First-principles data

[harmonic transition-state theory on rev-vdW-DF2] reaction Mo((CH3)3CN)2(N(CH3)2)2* → Mo(CH3C(CH2)(CH3)N)((CH3)3CN)(N(CH3)2)2* + H* on Mo(110) precovered with 14.3 Zn per nm², 1.75 nm² of surface per periodic cell (remark: this method missed its lab check on clean surfaces' barriers; may be too fast, as any rise to the separated fragments isn't counted): log10 of the forward rate constant in s⁻¹ at 200 °C = -4.9, log10 of the forward rate constant in s⁻¹ at 300 °C = -1.8, log10 of the forward rate constant in s⁻¹ at 400 °C = 0.3, log10 of the reaction probability per incident gas molecule at 300 °C = -14.5
[harmonic transition-state theory on optB88-vdW//rev-vdW-DF2] decomposition of adsorbed Ru(PF2)2 to adsorbed Ru(PF2) and adsorbed PF2 on the Ru(0001) surface (remark: the same calculation in rev-vdW-DF2 missed its lab check on barriers; the saddle has no imaginary mode on a rigid slab): log10 of the forward rate constant in s⁻¹ at 200 °C = 9.6, log10 of the forward rate constant in s⁻¹ at 300 °C = 10.1, log10 of the forward rate constant in s⁻¹ at 400 °C = 10.5, log10 of the reverse rate coefficient in s⁻¹ per surface site at 300 °C, for unit coverages of the reacting species = 11.4